{"formula": "YNi2Cu4", "case": "(101) film, about 8 Å thick (on the ordered crystal's own axes)", "xc": "r²SCAN", "density of states within about 0.2 eV of the Fermi energy [states/eV per atom]": 0.606}
{"formula": "ScTi4Rh5", "sg": "P4/mmm", "case": "(101) slab, film thickness 11.7 Å", "xc": "HSE", "density of states within about 0.2 eV of the Fermi energy [states/eV per atom]": 0.347}
{"formula": "MoPt3Cu2", "sg": "P4/mmm", "xc": "GGA-PBEsol", "density of states within about 0.2 eV of the Fermi energy [states/eV per atom]": 0.612, "modulus of rigidity (Hill average) [GPa]": 104.8, "polycrystalline Young's modulus (Hill) [GPa]": 275.1, "elastic tensor component C11 [GPa]": 420.4, "elastic tensor component C12 [GPa]": 135.4, "elastic tensor component C13 [GPa]": 198.6}
{"formula": "LaYZn2In2", "sg": "P-3m1", "case": "(11-20) slab, film thickness 9.3 Å", "xc": "r²SCAN+rVV10+SOC", "density of states within about 0.2 eV of the Fermi energy [states/eV per atom]": 0.680}
{"formula": "WPt2Ni2", "sg": "C2/m", "case": "(110) surface, 9.5 Å film", "xc": "HSEsol", "density of states within about 0.2 eV of the Fermi energy [states/eV per atom]": 0.491}
{"formula": "HfCu2In", "sg": "Fm-3m", "case": "(110) slab, film thickness 6.7 Å", "xc": "WC", "density of states within about 0.2 eV of the Fermi energy [states/eV per atom]": 0.677}
{"formula": "BaPdInSn2", "case": "(100) surface slab, ~10 Å thick, indexed on the ordered crystal's axes", "xc": "HSE", "density of states within about 0.2 eV of the Fermi energy [states/eV per atom]": 0.451}
{"formula": "RhSn4", "sg": "Ccce", "case": "(110) slab, film thickness 11.1 Å", "xc": "HSE", "density of states within about 0.2 eV of the Fermi energy [states/eV per atom]": 0.282}
{"formula": "PdNi2Al3", "sg": "P4/mmm", "case": "(110) slab, film thickness 6.2 Å", "xc": "r²SCAN", "density of states within about 0.2 eV of the Fermi energy [states/eV per atom]": 0.444}
{"formula": "HfTa2NbC4", "sg": "R3m", "case": "(11-20) slab, film thickness 7.9 Å", "xc": "v2-sregTM", "density of states within about 0.2 eV of the Fermi energy [states/eV per atom]": 0.350}
{"formula": "Mg2ZrRh", "sg": "P4mm", "case": "(110) surface, 9.2 Å film", "xc": "r²SCAN+rVV10", "density of states within about 0.2 eV of the Fermi energy [states/eV per atom]": 0.691}
{"formula": "Hf6GaP2", "sg": "P-62m", "case": "(10-10) slab, film thickness 6.2 Å", "xc": "SOGGA", "density of states within about 0.2 eV of the Fermi energy [states/eV per atom]": 1.371}
{"formula": "Ti2WNi", "sg": "P4/mmm", "case": "(110) slab, film thickness 8.8 Å", "xc": "HSE", "density of states within about 0.2 eV of the Fermi energy [states/eV per atom]": 0.787}
{"formula": "Hf5Ru4Co", "sg": "P4/mmm", "case": "(110) slab, film thickness 9.1 Å", "xc": "GGA-PBEsol", "density of states within about 0.2 eV of the Fermi energy [states/eV per atom]": 0.542}
{"formula": "YRhGe", "sg": "Pnma", "case": "(110) surface, 9.1 Å film", "xc": "MVS", "remark": "doubtful: the cells may differ in a second way, such as a distortion that only some of them made, so their differences needn't come from the stated change", "density of states within about 0.2 eV of the Fermi energy [states/eV per atom]": 0.667}
{"formula": "SrNiSi2", "case": "(11-20) surface slab, ~10 Å thick, indexed on the ordered crystal's axes", "xc": "HSE", "remark": "doubtful", "density of states within about 0.2 eV of the Fermi energy [states/eV per atom]": 0.329}
{"formula": "Hf3NbCN2", "sg": "Imm2", "case": "(010) slab, film thickness 11.3 Å", "xc": "GGA-PBEsol", "density of states within about 0.2 eV of the Fermi energy [states/eV per atom]": 0.485}
{"formula": "Ti2MoAu", "sg": "Fm-3m", "case": "(110) surface, 6.7 Å film", "xc": "r²SCAN+SOC", "density of states within about 0.2 eV of the Fermi energy [states/eV per atom]": 0.927}
{"formula": "AgZn2Ga", "sg": "P4/mmm", "case": "(110) surface, 9.6 Å film", "xc": "mBEEF", "remark": "doubtful", "density of states within about 0.2 eV of the Fermi energy [states/eV per atom]": 0.209}
{"formula": "SrLaTeSe", "sg": "R3m", "case": "(11-20) slab, film thickness 11.0 Å", "xc": "GGA-PBEsol", "density of states within about 0.2 eV of the Fermi energy [states/eV per atom]": 0.492}
{"formula": "Y2PdAg", "sg": "P4/mmm", "xc": "GGA-PBEsol", "density of states within about 0.2 eV of the Fermi energy [states/eV per atom]": 0.779, "mean Fermi velocity ⟨vF⟩ [10⁵ m/s]": 4.678, "modulus of rigidity (Hill average) [GPa]": 31.58, "polycrystalline Young's modulus (Hill) [GPa]": 84.42, "elastic tensor component C11 [GPa]": 128.4, "elastic tensor component C12 [GPa]": 64.54}
{"formula": "double perovskite Sr2CeIrO6", "case": "(010) slab, film thickness 11.7 Å", "xc": "r²SCAN", "density of states within about 0.2 eV of the Fermi energy [states/eV per atom]": 0.214, "spin polarization near the Fermi level [%]": -88.41, "maximum spin magnetic moment on a single atom [Bohr magnetons]": 0.448}
{"formula": "Ca6IrAg5", "sg": "Cmmm", "case": "(100) slab, film thickness 7.6 Å", "xc": "r²SCAN+D3(BJ)-ATM", "remark": "doubtful", "density of states within about 0.2 eV of the Fermi energy [states/eV per atom]": 0.452}
{"formula": "Ti6NO2", "sg": "P-31m", "case": "(11-20) slab, film thickness 5.1 Å", "xc": "r²SCAN", "density of states within about 0.2 eV of the Fermi energy [states/eV per atom]": 1.231}